With r²SCAN, we obtain for monoclinic Li₂SiTe₃ in Cc a hole effective mass m_h* harmonically averaged over directions of 0.514 m_e.
With r²SCAN, we obtain for tetragonal Ba₂CdTe₂F₂ in P-4m2 a hole effective mass m_h* harmonically averaged over directions of 0.719 m_e.
With PBEsol, we obtain for Sr5Te2S2Se in C2/m a hole effective mass m_h* harmonically averaged over directions of 0.414 m_e, an isotropic shear modulus μ (Hill approximation) of 27.20 GPa, an E_VRH of 67.33 GPa, a largest normal-mode wavenumber at the simulation cell's Brillouin-zone center of 198.6 1/cm, a mixing enthalpy with respect to C2/m Sr₅S₄Se and C2/m Sr₅Te₄Se of 30.16 meV per atom and an isotropic Poisson ratio (VRH) of 0.238.
Calculations on trigonal Ba₃S₂Te in P-3m1 with AM05 yield a hole effective mass m_h* harmonically averaged over directions of 0.603 m_e, an isotropic shear modulus μ (Hill approximation) of 21.90 GPa, an E_VRH of 55.14 GPa, an elastic stiffness c11 of 64.90 GPa and an elastic stiffness c12 of 21.63 GPa.
With PBEsol, we obtain for rhombohedral NaGeCl₃ in R3c a hole effective mass m_h* harmonically averaged over directions of 0.696 m_e, an isotropic shear modulus μ (Hill approximation) of 4.44 GPa, an E_VRH of 11.18 GPa, an elastic stiffness c11 of 15.15 GPa and an elastic stiffness c12 of 7.53 GPa.
Calculations on orthorhombic CsH₂I in Pmmn with PBEsol+D3(BJ) (remark: doubtful) yield a hole effective mass m_h* harmonically averaged over directions of 1.219 m_e.
Calculations on trigonal CdP₂O₆ in P-31m with r2SCAN+D4 yield a hole effective mass m_h* harmonically averaged over directions of 1.286 m_e.
Calculations on rhombohedral Sr₂LaTaO₆ in R-3 with LDA (remark: doubtful) yield a hole effective mass m_h* harmonically averaged over directions of 3.090 m_e.